{"formula": "amorphous Ga-Zn oxide (Ga:Zn = 1:2)", "case": "O atom (neighbours Ga at 1.84 Å (which has 4 O), Ga at 1.88 Å (3 O), Ga at 1.92 Å (4 O); 3.19 Å from the defect) at an O vacancy holding one H (charge 0; as H on metal; the missing O was bonded to 1 Ga and 2 Zn; nearest metals Zn at 1.2 Å, Ga at 1.7 Å, Zn at 2.5 Å, Zn at 3.3 Å and Ga at 3.4 Å)", "xc": "LAK on r2SCAN geometries", "remark": "a learned potential made the glass; it may ionize in a larger cell; this form is never the stable one in HSE06", "s-orbital spin population in the atom's PAW sphere [electrons]": 0.004, "l = 1 projected spin population in the atom's PAW augmentation sphere [electrons]": 0.038}
{"formula": "amorphous phase of In-Ga-Zn-O with 1:4:1 cation stoichiometry", "case": "Ga atom (bonded to 4 O at 1.84 to 1.87 Å), no defects, quench #3", "xc": "HSE06 on r2SCAN geometries", "remark": "such values missed their lab check; a learned potential made the glass", "⁷¹Ga C_Q [MHz]": -20.5}
{"formula": "clean monoclinic HfO2(-111) slab", "case": "surface Hf atom (bonded to 6 O, and to F of the adsorbate; 1.3 Å below the adsorbate-free surface's top heavy atom; one of 4 alike) beside the adsorbed product of the step WF6 → WF5* + F*, surface coverage 0.76 nm⁻²", "xc": "r2SCAN+rVV10", "remark": "the product may have lower forms", "minimum Hf–O bond length [Å]": 2.04, "length of the longest hafnium–oxygen bond [Å]": 2.19, "hafnium–fluorine bond distance to the adsorbate [Å]": 2.07}
{"formula": "Cr at the bcc Mo Σ5 (210)[001] symmetric tilt GB", "case": "lowest-energy site, one solute atom per 0.89 nm²", "xc": "DFT-r2SCAN", "solute-to-nearest-Mo distance for the Cr solute [Å]": 2.40, "atoms-in-molecules (AIM) charge of the Cr solute atom [e]": 0.11, "atomic magnetic moment of the Cr solute, Hirshfeld partitioning [Bohr magnetons]": 0.00, "Voronoi volume of the Cr solute [Å^3]": 14.5}
{"formula": "ordered Hf0.5Zr0.5O2", "sg": "Pc", "case": "complex of a C-for-O substitution and an interstitial H atom, O position, neighbour shell 2 Hf + 2 Zr averaging 2.19 Å, spin moment 1 μB at q = 0, 0 μB at q = -1, metastable at q = 0", "xc": "DD-r2SCAN", "remark": "one charge is never the lowest (negative U); the host also self-traps holes; such values missed their lab check", "vertical PL energy, valence band hole captured by the defect at q = -1 [eV]": 1.86, "Franck-Condon photoionization energy for hole release from charge 0 [eV]": 4.02}
{"formula": "4H-SiC", "sg": "P63mc", "case": "complex of a B-for-Si substitution and a Ge-for-Si substitution, 4H polytype, charge 0, spin 1/2, on the hexagonal site of Si and the hexagonal site of Si, about C1 symmetry, nucleus: Si with 4 C at 1.86 to 1.89 Å, 1.86 Å from the atom with the most spin, the higher in isotropic coupling's size of 2 such", "xc": "PBEsol on HSE06 geometries", "remark": "the isotropic part lacks core polarization", "²⁹Si Fermi contact term [MHz]": 17.7, "²⁹Si anisotropic hyperfine parameter b (with A∥ = a + 2b) [MHz]": 0.21}
{"formula": "bare MgO(100)", "case": "surface O atom (bonded to 4 Mg, and to N of the adsorbate; 0.6 Å above the adsorbate-free surface's top heavy atom) beside reacted NF3 (split into FN (on Mg and O) and 2 × F (on Mg)), coverage 0.71 per nm²", "xc": "PBEsol ΔSCF on r2SCAN+rVV10 geometries", "remark": "its lab check passed, but had no case like this; other products may be lower; less sure, as electrons probably drifted into a level that the hole pulls down", "O 1s BE (vs. E_vac of the adsorbate-free surface, one-point calibration to experiment) [eV]": 538.95, "binding energy offset of the oxygen 1s photoemission peak from the substrate's own peak [eV]": 4.91}
{"formula": "low-cristobalite SiO2 (101) facet terminated by single silanols at 4.9/nm²", "case": "Sb atom (in C4H9O2Sb; bonded to 2 O, and to O of the surface) of the adsorbed product of the step O-Sb(OEt)2* + H → O-Sb(OEt)(OCHMe)* + H2 (earlier: Sb(OEt)3 binds at O-H and loses OEt as EtOH), surface coverage 0.61 nm⁻²", "xc": "r2SCAN on r2SCAN+rVV10 geometries", "remark": "the product may have lower forms", "Sb Bader charge (ground state) [e]": 1.93, "Sb atomic spin moment (ground state) [Bohr magnetons]": 0.03}